PBEsol+SOC gives the (11-20) facet of Co2Ge2NiPd (P3m1) (4.0 Å film) a total magnetic moment per atom of 0.52 μB/atom.
r²SCAN+SOC gives the (001) facet of Co2Ni6Pd (C2/m) (7.1 Å film) a total magnetic moment per atom of 0.99 μB/atom.
r²SCAN gives the (10-10) facet of Au2CNV4 (P-3m1) (5.0 Å film) (remark: doubtful) a total magnetic moment per atom of 0.37 μB/atom.
HSEsol gives the (010) facet of MnNi5 (Cmmm) (20.9 Å film) a total magnetic moment per atom of 1.30 μB/atom.
GGA-PBEsol predicts that a (11-20)-cut slab of AlCoCu2 (about 8 Å thick, with Ti for the outermost Al) has a total magnetic moment per atom of 0.13 μB/atom.
r²SCAN predicts that a (110)-cut slab of Al3CuFe2 (about 8 Å thick, with Mn for the outermost Cu) has a total magnetic moment per atom of 1.04 μB/atom.
r²SCAN+rVV10 gives the (10-11) facet of Cl6Mn2Pb (P-31m) (12.4 Å film) a total magnetic moment per atom of 1.11 μB/atom.
HSE gives the (11-20) surface of InMnGaF6 (P312) (8.1 Å film) a total magnetic moment per atom of 0.56 μB/atom.
r²SCAN predicts that Ir6MnNb4Ru (C2/m) has a total magnetic moment per atom of 0.17 μB/atom.
optB88-vdW gives Co4Ir5 (I4/mmm) (remark: not the ground state) a total magnetic moment per atom of 0.64 μB/atom.
GGA-PBEsol gives the (100) facet of Sn2TmZn (P4/nmm) (4.4 Å film) a total magnetic moment per atom of 0.34 μB/atom.
HSE gives the (11-20) facet of PtU (R-3m) (5.7 Å film) a total magnetic moment per atom of 0.95 μB/atom.
HSE predicts that the (001) facet of CrSbSe (P213) (12.6 Å film) has a total magnetic moment per atom of 1.00 μB/atom.
GGA-PBEsol gives the (101) facet of IrNi5Pt4 (P4/mmm) (10.6 Å film) a total magnetic moment per atom of 0.33 μB/atom.
HSE gives the (11-20) facet of Al2EuGe2 (P-3m1) (4.2 Å film) a total magnetic moment per atom of 1.40 μB/atom.
r²SCAN predicts that the (100) surface of FeIr2 (C2/m) (14.0 Å film) (remark: not the ground state) has a total magnetic moment per atom of 1.18 μB/atom.
GGA-PBEsol predicts that the (100) surface of NdPt (Cmcm) (5.8 Å film) has a total magnetic moment per atom of 1.74 μB/atom.
HSE predicts that Co3CuNb2 (Ama2) has a total magnetic moment per atom of 1.10 μB/atom.
r²SCAN+rVV10 gives the (100) facet of Co6Pd (I4/mmm) (5.1 Å film) a total magnetic moment per atom of 1.72 μB/atom.
r²SCAN predicts that the (010) facet of CrLaSe3 (Pnma) (7.9 Å film) has a total magnetic moment per atom of 0.60 μB/atom.
r²SCAN+rVV10 predicts that the (110) facet of CoRh4 (I4/m) (8.3 Å film) has a total magnetic moment per atom of 1.10 μB/atom.
r²SCAN+rVV10 predicts that Fe2MnNi3 (C2/m) has a total magnetic moment per atom of 1.93 μB/atom.
HSE predicts that a (100)-cut slab of AgPd4Sn (about 8 Å thick (on the ordered crystal's own axes), with Ni for the outermost Pd) has a total magnetic moment per atom of 0.34 μB/atom.
r²SCAN predicts that Cu2NiV (I-4m2) has a total magnetic moment per atom of 0.39 μB/atom.
GGA-PBEsol predicts that L21 Cu2GdIn has a total magnetic moment per atom of 1.76 μB/atom.
GGA-PBEsol gives Co6IrNi2Pt (Pm) a total magnetic moment per atom of 1.22 μB/atom.
HISS predicts that an atomically thin sheet of HfSe8Ti2V (P2/m) (2 layers) has a total magnetic moment per atom of 0.14 μB/atom.
r²SCAN+rVV10 gives the (110) facet of CoGeNi (Pmc21) (10.0 Å film) a total magnetic moment per atom of 0.46 μB/atom.
HSE03 gives the (110) surface of Y2NiF8 (C2/m) (11.0 Å film) a total magnetic moment per atom of 0.18 μB/atom.
SOGGA predicts that NaCl-type STm has a total magnetic moment per atom of 0.59 μB/atom.
HSE predicts that the (100) facet of BaFe2Si2 (I4/mmm) (8.1 Å film) has a total magnetic moment per atom of 0.98 μB/atom.
rVV10 predicts that a sheet of Hf2VSnSe8 (P2/m) (2 layers) (remark: not the ground state) has a total magnetic moment per atom of 0.05 μB/atom.